Q: What does ωB97X-D3(BJ) give for gaseous TeEtCl⁺ (doublet, cation of: chloro(ethyl)tellurium)?
A: The center–ligand internuclear distance R(Te–C) is 2.115 Å, the distance between Te and Cl is 2.243 Å and the θ(C–Te–Cl) is 97 °.

Q: What does PBE0-D3(BJ) give for gaseous TeMe2?
A: The d_Te-C (central atom-ligand bond) is 2.135 Å, the IAO net atomic charge on the central tellurium atom is 0.29 e and the q_Bader(Te), central atom is 0.43 e.